DFT results

Within r2SCAN, an O atom (bonded to 1 In and 2 Zn; 3.18 Å from the defect) at interstitial H (charge -1; as a hydroxyl; nearest metals Zn at 2.4 Å, In at 2.6 Å, In at 2.7 Å, Zn at 2.8 Å and In at 2.9 Å) in amorphous In-Zn oxide (In:Zn = 2:1) (remark: such values missed their lab check; a learned potential made the glass; it may ionize in a larger cell; metals trap two of the electrons, and in HSE06 such forms are almost never as stable as charge +1; includes a lasting rearrangement of the glass) is found to have a ¹⁷O NMR quadrupolar coupling parameter C_Q of 1.78 MHz and a quadrupole asymmetry parameter η of 0.81.